First-principles data

| Crystal | Symmetry | System | Functional | Remark | Result |
|---|---|---|---|---|---|
| In-Ga-Zn oxide (amorphous, 5:1:6 metal atomic ratio) | - | O atom (bonded to 2 In, 1 Ga and 1 Zn; 2.90 Å from the defect) at an O vacancy holding two H (charge 0; as two H on metals; the missing O was bonded to 3 In; nearest metals In at 2.0 Å, In at 2.4 Å, In at 2.5 Å, In at 2.6 Å and In at 3.1 Å) | DFT (r2SCAN) | not checked against measurements; a learned potential made the glass; includes a lasting rearrangement of the glass; with the core hole its sign may differ | initial-state O 1s core-level shift (CLS) from the mean O binding energy in the defect-free film 0.46 eV; initial-state O 1s core-level binding energy shift relative to the same atom in the defect-free structure 0.09 eV |
| clean RuAl(110) slab | - | surface Ru atom (bonded to 6 Al and 4 Ru, and to C of the adsorbate; 0.1 Å above the adsorbate-free surface's top heavy atom) beside intact adsorbed Mo(CO)6, coverage = 1.00/nm2 | r2SCAN ΔSCF on r2SCAN+rVV10 geometries | its lab check passed, but had no case like this; at best metastable, as a reacted form is lower | Ru 3d5/2 CLS relative to the substrate component 0.53 eV; Ru 3d5/2 core-level shift excluding final-state screening, relative to the same line of the substrate 0.45 eV; final-state component of the Ru 3d5/2 CLS (referenced to the substrate line) 0.08 eV |
| Al segregated at the Σ3 (112)[11̄0] symmetric tilt grain boundary in fcc Rh | - | preferred interstitial site, areal solute density 1/0.71 nm⁻² | DFT (r2SCAN) | this method missed its lab check | energy of the segregated solute minus that of the solute on a substitutional site in bulk Rh 1.48 eV |
| one Y atom on free-standing monolayer 1H-MoS2 with two S vacancies, one in each face and as close as they can be | - | - | rev-vdW-DF2 on r2SCAN+rVV10 geometries | not checked against measurements | trans-sheet penetration energy barrier measured from the as-landed position 4.94 eV |
| the aqueous oxidation of the Ge-Ge bond of GeH2(GeH3)-GeH3 (a cluster model of germanium) by peracetic acid | - | 3 further explicit waters, etchant at 1 mol/L, one-step oxidation | ωB97M-V/SMD//B3LYP-D4 | this method missed its lab check; the change with temperature is unreliable; B3LYP-D4 and ωB97M-V disagree, so the saddle may be misplaced; probably too high, as this functional overestimates saddles with a long O-O bond; ωB97M-V's barriers for Ge and SiGe are far above those from measured etch rates | free energy of activation ΔG_act (80 °C, max. rise from reactants or any prior minimum) 166.5 kJ/mol; decadic logarithm of the Eyring–Polanyi rate per bond in s⁻¹ at 80 °C with etchant at 1 mol dm⁻³ -11.8 |
| bulk monoclinic (P21/c) HfO2 | - | - | r2SCAN+rVV10 | not checked against measurements | volume per cation 34.14 Å³ |
| C-type yttrium oxide | - | Na interstitial defect | hybrid DFT (HSE06) | this charge state isn't settled | distance between Na and its nearest neighbor O in the +1 charge state 2.31 angstrom; distance between Na and its nearest neighbor O in the -1 charge state 2.30 angstrom |
| product-side complex on the gas-phase pathway from Al(CH₃)₃ + SiCl(OSiH₃)₃ to Al(CH₃)₂Cl + Si(CH₃)(OSiH₃)₃ | - | singlet; second reactant: a molecular model of a chloride; surface modeled: silica | PW6B95-D3(BJ)//ωB97X-D3(BJ) | not checked against measurements | ΔH(298 K) relative to separated reactants -167.1 kJ/mol |
| Mo(110) (clean surface) | - | RuO4 adsorbed, surface cell area 1.12 nm² | r2SCAN+rVV10 | - | nearest-neighbor distance from the molecule's O to surface Mo 1.83 angstrom; nearest-neighbor distance from the molecule's Ru to surface Mo 2.56 angstrom; Δd_max(Ru–O)/d_0 upon adsorption 18 %; Q_Bader(adsorbate) -2.75 e |
| Si0.5Ge0.5(100), with OH on each dimer's Si and H on its Ge, on alternate sides of the row | - | (dimethylamino)trimethylsilane adsorbed, surface cell area 1.22 nm² | transition-state theory on optB88-vdW//r2SCAN+rVV10 | not checked against measurements; one random arrangement of the alloy | Arrhenius E_des for intact molecular desorption at 250 °C 0.89 eV; log10 of the molecular desorption rate constant in s⁻¹ at 150 °C 7.3; log10 of the molecular desorption rate constant in s⁻¹ at 250 °C 9.4; log10 of the molecular desorption rate constant in s⁻¹ at 350 °C 10.8; log10 of the molecular desorption rate constant in s⁻¹ at 450 °C 11.7 |
| CN on W(110) | - | supercell area of 1.14 nm² | RPBE//rev-vdW-DF2 | - | integral formation energy per adsorbate at 0.9 nm⁻² coverage, vs. CH₄(g), NH₃(g) and H₂(g) 0.93 eV; integral formation energy per adsorbate at 1.8 nm⁻² coverage, vs. CH₄(g), NH₃(g) and H₂(g) 0.88 eV; integral formation energy per adsorbate at 2.6 nm⁻² coverage, vs. CH₄(g), NH₃(g) and H₂(g) 0.93 eV; integral formation energy per adsorbate at 3.5 nm⁻² coverage, vs. CH₄(g), NH₃(g) and H₂(g) 0.96 eV; integral formation energy per adsorbate at 4.4 nm⁻² coverage, vs. CH₄(g), NH₃(g) and H₂(g) 1.10 eV; integral formation energy per adsorbate at 5.3 nm⁻² coverage, vs. CH₄(g), NH₃(g) and H₂(g) 1.21 eV |
| rhombohedral perovskite lanthanum aluminate | - | substitutional Sb impurity at the La site | r2SCAN with HSE06 band edges | a further charge may be stable | highest stable defect charge state 2 e; lowest charge state that is stable 0.00 e |
| gas-phase ion-pair formation e⁻ + Si(OH)(OtBu)2 → Si(OtBu)2⁺ + OH⁻ + e⁻ | - | - | r2SCAN-D4//ωB97X-D3(BJ) | not checked against measurements | thermochemical onset at 0 K 9.57 eV |
| the gas-phase dissociation TeMe(SiH3)⁺ → TeMe + SiH3⁺ | - | - | ωB97M-V//ωB97X-D3(BJ) | not checked against measurements | fragmentation energy at 0 K 2.58 eV |
| OH-terminated amorphous SiO₂ (4.1 OH nm⁻²) | - | Si atom (in C6H14NSi; bonded to N and 2 C, and to O of the surface) of the adsorbed product of the step O-H* + SiMe3(NC4H8) → O-SiMe2(NC4H8)* + CH4, coverage = 0.69/nm2 | PBEsol ΔSCF on r2SCAN+rVV10 geometries | not checked against measurements; one small patch, and a learned potential made the glass; the surface is metastable, as it has a lower form; the product may have lower forms | core-level Si 2p3/2 binding-energy shift (relative to Si bonded to N and 3 C in gaseous SiMe3(NC4H8)) 1.23 eV |
| titanium nitride | Fm3̄m, No. 225 | under (110)[11̄0] shear, all other stress components relaxed | DFT (r2SCAN) | - | minimum phonon frequency over q-points commensurate with a small supercell at a shear strain of 10.5% (excluding acoustic modes at Γ, imaginary given as negative) 1.99 THz |
| gas-phase dissociative electron attachment e⁻ + Ru(Me-amd)(CO) → Ru(CO)⁻ + Me-amd | - | Me-amd: N,N'-dimethylacetamidinato | B2GP-PLYP-D3(BJ)//ωB97X-D3(BJ) | not checked against measurements; spin-contaminated | thermochemical onset at 0 K 2.55 eV |
| amorphous In-Zn-O with In:Zn = 1:3 | - | In atom (with a share of the trapped electrons; neighbours O at 2.20, 2.28, 2.29 and 2.31 Å; nearest metal Zn at 2.73 Å; 1.7 Å from the defect) at an O vacancy holding one H (charge -1; as H on metal; the missing O was bonded to 3 In and 1 Zn; nearest metals In at 1.7 Å, Zn at 2.0 Å, Zn at 2.2 Å, Zn at 2.7 Å and Zn at 3.0 Å) | LAK on r2SCAN geometries | such values missed their lab check, which had only other elements; a learned potential made the glass; it may ionize in a larger cell; metals trap two of the electrons, and in HSE06 such forms are almost never as stable as charge +1 | nuclear quadrupole interaction constant C_Q(¹¹⁵In) -218 MHz; η_Q 0.47 |
| gaseous AsCl2(SMe)⁻ | - | doublet, anion of: dichloro(methanethiolato)arsine | ωB97X-D3(BJ) | - | highest Hirshfeld spin population among the chlorine atoms 0.05; Hirshfeld spin population on the methanethiolato ligand 0.15 |
| AlN(101̄0) fully covered with Al–NH₂ and N–H groups (one adsorbate per top-layer Al or N) | - | band of the twist of NH2 bonded to Al and Hf (mixed with the bend of NH bonded to three Al; wag of NH2 bonded to Al and Hf; one mode per cell) at the reacting site after the step N-H* + HfCl4 → N-HfCl3* + HCl, 0.9 nm² surface cell | r2SCAN+rVV10 | not checked against measurements; noisy force constants; the product may have lower forms | infrared intensity per cell for polarization perpendicular to the surface 25 km/mol |
| boron-doped wurtzite GaN (8.33% of cation sites) | - | ε = +1% (biaxial), (0001) film, Ga₄₄B₄N₄₈ SQS supercell, collective wurtzite-to-wurtzite inversion via the layered-hexagonal geometry | DFT (LDA) | the same calculation in r2SCAN+rVV10 missed its lab check; real films switch at far lower fields | homogeneous-switching coercive field from the path's steepest slope, forward 39.2 MV/cm; homogeneous-switching coercive field from the path's steepest slope, backward 39.7 MV/cm |
| near-interface N dangling bond back-bonded to three Ga atoms in Al₂SiO₅/GaN(0001) | - | 1.1 Å into the GaN from interface 2, the N face, (000-1), of GaN against Al2SiO5, total charge +1, reaction: among the atoms of N-H + H on an anion, a step that breaks N-H, Al-O, O-H, O-Al, Al-O and Al-O and forms N-H, Al-O, O-Al, Al-O, O-Al and O-H | hybrid DFT (HSE06) | one path at one site in one model; a more direct path may be much lower; an end point may not be fully relaxed; more than one step, with one saddle converged; not checked against measurements | back-reaction barrier, E_b,rev 2.53 eV |
| oxidative attack of HO₂⁻ on the Si–Si bond of the Si(SiH₃)₂F–SiH₃ cluster model of Si in water | - | explicit solvation by 3 extra waters, 1 molar etchant, oxidation in more than one elementary step | LC-ωPBE-D3(BJ)/SMD//B3LYP-D4 | this method missed its lab check; the change with temperature is unreliable; rough, as its top isn't a saddle | decadic logarithm of the Eyring–Polanyi rate per bond in s⁻¹ at 80 °C with etchant at 1 mol dm⁻³ 6.4 |
| Si adatom on the Nb/Si-terminated C40-NbSi₂(112̄0) surface | - | ideal surface with the energetically preferred termination | PBEsol + transition-state theory with r2SCAN vibrations | the same calculation in r2SCAN missed its lab check on pure metals' adatoms; this ideal face wouldn't be stable in equilibrium | base-10 logarithm of the defect diffusion coefficient (cm²/s) parallel to [001] at 300 °C -14.4 |